DFT results

Q: What does DFT (r2SCAN) give for A15 Ti3Au?
A: The magnetization M is 0.00 μB per atom.

Task: estimate the DFT (r2SCAN) result for Zr6InSb2 (P-62m, #189).
Answer: ε_2^inter(0.5 eV) 40, ε_2^inter(0.75 eV) 31, ε_2^inter(1 eV) 30, ε_2^inter(1.25 eV) 36, ε_2^inter(1.5 eV) 34 and ε_2^inter(2 eV) 19

Q: What does DFT (r2SCAN) give for CaSnF6 (R-3, #148)?
A: The B_0 is 7 GPa.

Task: estimate the DFT (r2SCAN) result for KUBS4 (P21/m).
Answer: energy above the ground-state hull 4 meV per atom, cohesive energy per atom 4.83 eV/atom, ρ_calc 4.38 g/cm³ and formation energy E_f calculated with spin–orbit coupling (SOC) -1.355 eV/atom

Q: What does DFT (r2SCAN) give for HfTiAs2 (P-6m2, #187)?
A: The C11 is 197 GPa, the C12 is 85.0 GPa, the C13 is 96.9 GPa, the C33 is 219 GPa and the C44 is 121 GPa.

Q: What does r2SCAN+rVV10 give for RaCa4Te5 (C2/m, #12)?
A: The ΔE_f is -1.90 eV/atom.

Q: What does DFT (r2SCAN) give for Ba3Ag2Sn2 (C2/m, #12)?
A: The DOS at the Fermi level is 0.57 per eV per atom.

Q: What does DFT (r2SCAN) give for TiNbB4 (Immm)?
A: The R at λ = 450 nm is 47 %, the R at λ = 550 nm is 51 %, the R at λ = 633 nm is 59 % and the R at λ = 650 nm is 60 %.